Simulation summary

Formula; Method; Remark; Result
Cmcm TlI(001) on P21/m V2O5(001); r²SCAN+rVV10; -; "work of separation 0.30 J/m2; shortest interatomic distance across the interface 2.63 Å; interface dipole Δ -1.46 eV"
In0.1875Al0.8125P/GaAs on GaAs(001); HSE06+SOC; -; "ΔE_c (GaAs relative to In₀.₁₈₇₅Al₀.₈₁₂₅P) 0.140 eV; ΔE_v (In₀.₁₈₇₅Al₀.₈₁₂₅P relative to GaAs) -0.874 eV; calculated energy gap of In₀.₁₈₇₅Al₀.₈₁₂₅P 2.039 eV; calculated energy gap of GaAs 1.304 eV"
R-3m YOF(0001) on Fm-3m Al(100); r²SCAN+rVV10; this method missed its lab check; film's through-thickness static dielectric constant κ 11.3
Na(110) on HfO₂(210) (polar orthorhombic hafnia type); r²SCAN+rVV10; this method failed a lab check: a work of adhesion's change between two substrates; "work of separation 0.90 J/m2; adhesion energy W_ad (capped at twice the metal's surface energy) 0.53 J/m2; angle of contact 0 deg"
RbCl(100)/HfSiO₄(110); r²SCAN+rVV10 with HSE06 band edges; -; "ΔE_v (RbCl relative to HfSiO₄) 0.81 eV; ΔE_c (RbCl relative to HfSiO₄) -0.18 eV"
a-Al₂O₃/Sr₃Be interface; r²SCAN with HSE06 band edges; "a learned potential made the glass; doubtful"; Schottky barrier height for holes 5.169 eV
NdSb(100)/RbO(001); r²SCAN+rVV10; -; "shortest interatomic distance across the interface 3.77 Å; interface dipole Δ 2.64 eV"
C49-TiSi2 on F-terminated diamond(111); r²SCAN with HSE06 band edges; this method failed its lab check; "Schottky barrier height for electrons 1.20 eV; Schottky barrier height for holes 4.09 eV"
MgSc₂S₄(110)/cubic CdSe(110); r²SCAN+rVV10; -; "work of separation 0.61 J/m2; shortest interatomic distance across the interface 2.57 Å; interface dipole Δ -0.14 eV"
InAs/MgSe0.8125Te0.1875 on InAs(110); HSE06+SOC; -; "ΔE_v (InAs relative to MgSe₀.₈₁₂₅Te₀.₁₈₇₅) 1.293 eV; calculated energy gap of InAs 0.300 eV; calculated energy gap of MgSe₀.₈₁₂₅Te₀.₁₈₇₅ 2.889 eV"
C2/c SrGeO3(10-1) on C2/c Ta2O5(111); r²SCAN+rVV10; -; "work of separation 1.20 J/m2; shortest interatomic distance across the interface 1.90 Å; interface dipole Δ -0.77 eV"
a-Al₂O₃/crystalline Mo₃ScN₄ interface, with 7 interfacial O atoms per nm²; r2SCAN; a learned potential made the glass; vacuum work function of the separated metal slab 5.155 eV
amorphous La0.6Y0.4O0.91N0.39 on GaN; r²SCAN with hybrid band edges; "a learned potential made the glass; this method failed a lab check: barrier for electrons"; electron barrier height 0.67 eV
a-Hf₀.₆Nb₀.₄O₂.₂ gate dielectric on SiGe₃; r²SCAN with hybrid band edges; "a learned potential made the glass; this method failed its lab check"; "electron barrier height 1.458 eV; hole barrier height 3.238 eV"
PbHfO3/SrZr0.75Sn0.25O3 on PbHfO3(001); a dielectric-dependent hybrid+SOC; -; "ΔE_v (PbHfO₃ relative to SrZr₀.₇₅Sn₀.₂₅O₃) 1.302 eV; calculated energy gap of PbHfO₃ 3.484 eV; calculated energy gap of SrZr₀.₇₅Sn₀.₂₅O₃ 6.196 eV"
Cu(110)/NbO₂(100); r²SCAN+rVV10 with HSE06 band edges; this method failed a lab check: a barrier's change between two metals on one substrate; "Schottky barrier height for electrons 0.58 eV; Schottky barrier height for holes 0.94 eV"